Crystal	Method	Remark	ε(0)
amorphous Ti70Al30 oxide	r2SCAN	a learned potential made the glass	20.5
a-Al0.63Hf0.37O0.83N0.57	r2SCAN	a learned potential made the glass	13.6
a-HfO2–MgO (80 mol% HfO2, 20 mol% MgO)	r2SCAN	a learned potential made the glass	20.0
amorphous Hf67Ti27Nb6 oxide	r2SCAN	a learned potential made the glass	22.0
a-GeO2–HfO2 (80 mol% GeO2, 20 mol% HfO2)	r2SCAN	a learned potential made the glass	7.93
a-HfO2–BaO (85 mol% HfO2, 15 mol% BaO)	r2SCAN	a learned potential made the glass	18.0
a-TiO2–Ta2O5–Lu2O3 (83.7 mol% TiO2, 12.2 mol% Ta2O5, 4.1 mol% Lu2O3)	r2SCAN	a learned potential made the glass	25.8
a-TiO2–HfO2–Ta2O5 (82.9 mol% TiO2, 13.5 mol% HfO2, 3.6 mol% Ta2O5)	r2SCAN	a learned potential made the glass	29.2
a-Ge10Sb20Te48Se22 (at.%)	r2SCAN	a learned potential made the glass	29.0
amorphous In46Zn37Sn17 oxide	r2SCAN	a learned potential made the glass	14.3
a-ZnO–SnO2–MgO–GeO2 (33 mol% ZnO, 27 mol% SnO2, 21 mol% MgO, 19 mol% GeO2)	r2SCAN	a learned potential made the glass	12.9
amorphous Hf68La32 oxynitride with 34% N	r2SCAN	a learned potential made the glass	23.2
amorphous Ta66Hf13Si12Zr9 oxide	r2SCAN	a learned potential made the glass	17.2
a-Y2O3–SrO–HfO2 (35.1 mol% Y2O3, 33.8 mol% SrO, 31.1 mol% HfO2)	r2SCAN	a learned potential made the glass	18.6
amorphous Zr54Ti29Si17 oxide	r2SCAN	a learned potential made the glass	20.0
a-Ta2O5–Y2O3–Al2O3 (80 mol% Ta2O5, 14 mol% Y2O3, 6 mol% Al2O3)	r2SCAN	a learned potential made the glass	18.2
amorphous La70Hf30 oxynitride with 10% N	r2SCAN	a learned potential made the glass	25.1
amorphous Si89Zr11 oxynitride with 76% N	r2SCAN	a learned potential made the glass	9.76
a-HfO2–SrO (76 mol% HfO2, 24 mol% SrO)	r2SCAN	a learned potential made the glass	17.3
a-HfO2–La2O3–TiO2 (64.3 mol% HfO2, 19 mol% La2O3, 16.7 mol% TiO2)	r2SCAN	a learned potential made the glass	19.8
a-SiO2–La2O3 (95.3 mol% SiO2, 4.7 mol% La2O3)	r2SCAN	a learned potential made the glass	5.35
amorphous La57Zr24Si19 oxide	r2SCAN	a learned potential made the glass	20.8
a-TiO2–Ta2O5–Lu2O3 (71.8 mol% TiO2, 23.7 mol% Ta2O5, 4.5 mol% Lu2O3)	r2SCAN	a learned potential made the glass	21.9
a-Al2O3–SiO2–P2O5 (31.5 mol% Al2O3, 60.1 mol% SiO2, 8.4 mol% P2O5)	r2SCAN	a learned potential made the glass	5.21
a-ZnO–In2O3–SiO2 (60.8 mol% ZnO, 17 mol% In2O3, 22.2 mol% SiO2)	r2SCAN	a learned potential made the glass	13.0
a-SnO2–In2O3–GeO2 (47.9 mol% SnO2, 22.7 mol% In2O3, 29.4 mol% GeO2)	r2SCAN	a learned potential made the glass	13.2
amorphous Al64Si24Ca12 oxynitride with 17% N	r2SCAN	a learned potential made the glass	8.31
a-Si0.58B0.42O0.77N0.68	r2SCAN	a learned potential made the glass	5.08
a-SiO2–P2O5–Al2O3–B2O3 (67.5 mol% SiO2, 15.2 mol% P2O5, 13.9 mol% Al2O3, 3.3 mol% B2O3)	r2SCAN	a learned potential made the glass	4.21
a-In2O3–SnO2–SiO2–GeO2 (29.9 mol% In2O3, 40.3 mol% SnO2, 22.1 mol% SiO2, 7.8 mol% GeO2)	r2SCAN	a learned potential made the glass	13.0
a-SnO2–SiO2–In2O3–MgO (38.9 mol% SnO2, 33.3 mol% SiO2, 11.1 mol% In2O3, 16.7 mol% MgO)	r2SCAN	a learned potential made the glass	10.8
a-Ge9As35Se56 (at.%)	r2SCAN	a learned potential made the glass	10.1